Calculated properties

## Ge2NaO6Sc [C2/c, no. 15]
r2SCAN, from the elastic constants results
polycrystalline P-wave velocity VP: 5.96 km s⁻¹
vt (polycrystal): 3.43 km s⁻¹
elastic Debye temperature: 484 K

## O7Si2Sr2Zn [P-421m, no. 113]
r2SCAN, from the elastic constants results
polycrystalline P-wave velocity VP: 6.26 km s⁻¹
vt (polycrystal): 3.39 km s⁻¹
elastic Debye temperature: 469 K

## HfN2Zn [P3m1, no. 156]
r2SCAN, from the elastic constants results
polycrystalline P-wave velocity VP: 5.89 km s⁻¹
vt (polycrystal): 3.16 km s⁻¹
elastic Debye temperature: 452 K

## Ba2O4V [P21/c, no. 14]
r2SCAN+U, from the elastic constants results
polycrystalline P-wave velocity VP: 4.60 km s⁻¹
vt (polycrystal): 2.48 km s⁻¹
elastic Debye temperature: 316 K

## La2OS2 [P21/c, no. 14]
r2SCAN, from the elastic constants results
polycrystalline P-wave velocity VP: 4.97 km s⁻¹
vt (polycrystal): 2.63 km s⁻¹
elastic Debye temperature: 307 K

## Y3InTe2 [Immm]
r2SCAN, from the elastic constants results
polycrystalline P-wave velocity VP: 4.14 km s⁻¹
vt (polycrystal): 2.34 km s⁻¹
elastic Debye temperature: 241 K

## GeLi2O4Zn [Pc, no. 7]
r2SCAN, from the elastic constants results
polycrystalline P-wave velocity VP: 6.03 km s⁻¹
vt (polycrystal): 3.30 km s⁻¹
elastic Debye temperature: 496 K

## MoO6Sc2 [P42/mnm, no. 136]
r2SCAN+U, from the elastic constants results
polycrystalline P-wave velocity VP: 8.43 km s⁻¹
vt (polycrystal): 4.49 km s⁻¹
elastic Debye temperature: 644 K

## AlF4Rb [Pmmn, no. 59]
r2SCAN, from the elastic constants results
polycrystalline P-wave velocity VP: 5.03 km s⁻¹
vt (polycrystal): 3.02 km s⁻¹
elastic Debye temperature: 410 K

## O4SeSiSm2 [Pbcm, no. 57]
r2SCAN, from the elastic constants results
polycrystalline P-wave velocity VP: 5.50 km s⁻¹
vt (polycrystal): 3.09 km s⁻¹
elastic Debye temperature: 416 K

## FHfN [P21/c, no. 14]
r2SCAN, from the elastic constants results
polycrystalline P-wave velocity VP: 5.02 km s⁻¹
vt (polycrystal): 2.55 km s⁻¹
elastic Debye temperature: 353 K

## chalcopyrite As2CdSi [I-42d, no. 122]
r2SCAN, from the elastic constants results
polycrystalline P-wave velocity VP: 4.77 km s⁻¹
vt (polycrystal): 2.63 km s⁻¹
elastic Debye temperature: 300 K

## GeMgP2 [I-42d, no. 122]
r2SCAN, from the elastic constants results
polycrystalline P-wave velocity VP: 6.29 km s⁻¹
vt (polycrystal): 3.43 km s⁻¹
elastic Debye temperature: 402 K

## GaGe2Na5 [P21/m, no. 11]
r2SCAN, from the elastic constants results
polycrystalline P-wave velocity VP: 3.83 km s⁻¹
vt (polycrystal): 2.19 km s⁻¹
elastic Debye temperature: 237 K

## chalcopyrite AgGaSe2
r2SCAN+rVV10, from the elastic constants results
polycrystalline P-wave velocity VP: 3.75 km s⁻¹
vt (polycrystal): 1.62 km s⁻¹
elastic Debye temperature: 186 K
experiment: Debye temperature = 156 K (chalcopyrite)

## AlCdSbTe [Pmn21, no. 31]
r2SCAN+rVV10, from the elastic constants results
polycrystalline P-wave velocity VP: 3.87 km s⁻¹
vt (polycrystal): 2.04 km s⁻¹
elastic Debye temperature: 212 K